* O3SrTi in No. 221, cubic perovskite structure, in tension along [111], other stresses relaxed: DFT (r2SCAN) (remark: in r2SCAN the structure is unstable, or nearly so, even before it's strained; run without spin, though a magnetic state lies lower at the highest stress) interatomic distance of the most elongated Sr-O neighbor pair at 12.5% strain in tension 2.976 Å, interatomic distance of the most elongated Sr-O neighbor pair at 15% strain in tension 3.021 Å, interatomic distance of the most elongated Sr-O neighbor pair at 17.5% strain in tension 3.067 Å, interatomic distance of the most elongated Sr-O neighbor pair at 20% strain in tension 3.114 Å, interatomic distance of the most elongated Sr-O neighbor pair at 22.5% strain in tension 3.160 Å, interatomic distance of the most elongated Sr-O neighbor pair at 25% strain in tension 3.208 Å
* neutral Cl atom interacting with a neutral Rb atom in vacuum, collision: head-on, energy: CM frame, electronic state: lowest found: scalar-relativistic LDA (remark: not checked against measurements) closest-approach distance at 1 eV 1.899 Å, closest-approach distance at 3 eV 1.820 Å, closest-approach distance at 10 eV 1.636 Å, closest-approach distance at 30 eV 1.364 Å, closest-approach distance at 100 eV 1.056 Å, closest-approach distance at 300 eV 0.785 Å